SevenNet-0 (machine-learned potential) gives Al2Ga3InAs5N (Cm) a highest Γ-point phonon frequency of the simulation cell of 413.4 cm⁻¹ and a ΔH_mix relative to InGa3Al2N6 (Cm) and InGa3Al2As6 (Cm) of 172.3 meV/atom.
DFT (LDA) gives an I_Se center in PdSe2 (Pa-3) (1 of 16 replaced) a density of states within about 0.4 eV of the Fermi energy of 0.575 states/eV per atom.
r2SCAN+D3(BJ) gives the (11-20) surface of ilmenite CdSnO3 (R-3) (11.0 Å film) a computed band-gap energy of 1.61 eV. Experimentally, bulk CdSnO3 (ilmenite, R-3) has a band gap of 3.07 eV.
DFT (r2SCAN) gives AlScO3 (R-3c) a heat of formation of -3.48 eV per atom.
SCAN predicts that AlGaInSb3(11-20) surface (P3m1) (slab thickness = 4.4 Å) has a VBM depth below vacuum of 5.06 eV.
HSE06@PBE gives ZrO2 (Pca21) a computed band-gap energy of 5.90 eV. Experiment gives ZrO2 (phase not stated) a band gap of 5.8 eV.
DFT-PBE predicts that LuY2LaO6 (Cm) has a conduction-band effective mass of 1.38 m₀.
DFT-PBEsol gives SnBa2As2 (Cmc2_1) a V/N of 31.8 Å³/atom.